First-principles data

gas-phase dissociation WEtF5 → WF5 + C2H5 by r2SCAN-D4//ωB97X-D3(BJ) (remark: not checked against measurements) -> bond dissociation energy at 0 K 2.06 eV
reaction VOCl(g) → VCl(g) + O(g) by B2GP-PLYP-D3(BJ)//ωB97X-D3(BJ) (remark: not checked against measurements) -> bond dissociation energy at 0 K 6.69 eV
gas-phase dissociation ZnMe(NHMe) → Zn(NHMe) + CH3 by PBE0-D3(BJ)//ωB97X-D3(BJ) (remark: not checked against measurements) -> bond dissociation energy at 0 K 3.14 eV
the gas-phase dissociation Pt(CO)2(OH2) → Pt(CO)(OH2) + CO by B2GP-PLYP-D3(BJ)//ωB97X-D3(BJ) (remark: not checked against measurements) -> bond dissociation energy at 0 K 0.96 eV
reaction WF2(NH2)(g) → WF2(g) + NH2(g) by PBE0-D3(BJ)//ωB97X-D3(BJ) (remark: not checked against measurements; a ground state's spin is unsure) -> bond dissociation energy at 0 K 3.92 eV
the gas-phase dissociation Nb(NtBu)Br2 → Nb(NtBu)Br + Br by PBE0-D3(BJ)//ωB97X-D3(BJ) (remark: not checked against measurements) -> bond dissociation energy at 0 K 4.27 eV
dissociation of gaseous CF3CH=CF2 into CF2CHCF2 and F, parent molecule: 1,1,3,3,3-pentafluoropropene by ωB97M-V//ωB97X-D3(BJ) (remark: not checked against measurements) -> bond dissociation energy at 0 K 5.03 eV
gas-phase dissociation AlMe(OAc) → Al(OAc) + CH3 by r2SCAN-D4//ωB97X-D3(BJ) (remark: not checked against measurements) -> bond dissociation energy at 0 K 2.02 eV
gas-phase dissociation HfCp2(OH) → HfCp(OH) + Cp by B2GP-PLYP-D3(BJ)//ωB97X-D3(BJ) (remark: not checked against measurements) -> bond dissociation energy at 0 K 4.55 eV
the gas-phase dissociation SnMe2(NH2)2 → SnMe(NH2)2 + CH3 by ωB97M-V//ωB97X-D3(BJ) (remark: not checked against measurements) -> bond dissociation energy at 0 K 2.86 eV
gas-phase dissociation LaMe2 → LaMe + CH3 by PBE0-D3(BJ)//ωB97X-D3(BJ) (remark: not checked against measurements) -> bond dissociation energy at 0 K 2.55 eV
the gas-phase dissociation TaCl(NH2) → Ta(NH2) + Cl by B2GP-PLYP-D3(BJ)//ωB97X-D3(BJ) (remark: not checked against measurements; a ground state's spin is unsure; spin-contaminated) -> bond dissociation energy at 0 K 5.03 eV
the gas-phase dissociation H2Se → SeH + H by ωB97M-V//ωB97X-D3(BJ) (remark: not checked against measurements) -> bond dissociation energy at 0 K 3.26 eV
reaction Co(CO)3(NO)(g) → Co(CO)2(NO)(g) + CO(g) by PBE0-D3(BJ)//ωB97X-D3(BJ) (remark: not checked against measurements) -> bond dissociation energy at 0 K 1.45 eV
the gas-phase dissociation FSO3H → HOSFO + O, parent molecule: fluorosulfonic acid by PBE0-D3(BJ)//ωB97X-D3(BJ) (remark: not checked against measurements) -> bond dissociation energy at 0 K 4.33 eV
gas-phase dissociation Hf(OEt)4 → Hf(OEt)3 + OEt by B2GP-PLYP-D3(BJ)//ωB97X-D3(BJ) (remark: not checked against measurements; a structure keeps a stray imaginary mode) -> bond dissociation energy at 0 K 5.16 eV
gas-phase dissociation SiMe3(nPr) → SiMe3 + nPr by PBE0-D3(BJ)//ωB97X-D3(BJ) (remark: not checked against measurements) -> bond dissociation energy at 0 K 3.61 eV
the gas-phase dissociation GeMe3(SiCl3) → GeMe3 + SiCl3 by PBE0-D3(BJ)//ωB97X-D3(BJ) (remark: not checked against measurements) -> bond dissociation energy at 0 K 3.28 eV
the gas-phase dissociation Sn(tBu)(NMe2)3 → Sn(tBu)(NMe2)2 + NMe2 by r2SCAN-D4//ωB97X-D3(BJ) (remark: not checked against measurements) -> bond dissociation energy at 0 K 2.02 eV
the gas-phase dissociation AuCl2 → AuCl + Cl by ωB97M-V//ωB97X-D3(BJ) (remark: not checked against measurements) -> bond dissociation energy at 0 K 2.35 eV
gas-phase dissociation RuCpCl(CO)2 → RuCp(CO)2 + Cl by PBE0-D3(BJ)//ωB97X-D3(BJ) (remark: not checked against measurements) -> bond dissociation energy at 0 K 3.29 eV
reaction AsBr3(g) → AsBr2(g) + Br(g) by PBE0-D3(BJ)//ωB97X-D3(BJ) (remark: not checked against measurements) -> bond dissociation energy at 0 K 2.57 eV
gas-phase dissociation FeCpCl(CO) → FeCp(CO) + Cl by B2GP-PLYP-D3(BJ)//ωB97X-D3(BJ) (remark: not checked against measurements; a ground state's spin is unsure; spin-contaminated) -> bond dissociation energy at 0 K 3.54 eV
the gas-phase dissociation C5F10O → CF3CFC(O)CF3 + CF3, parent molecule: perfluoro(3-methyl-2-butanone) by B2GP-PLYP-D3(BJ)//ωB97X-D3(BJ) (remark: not checked against measurements) -> bond dissociation energy at 0 K 3.32 eV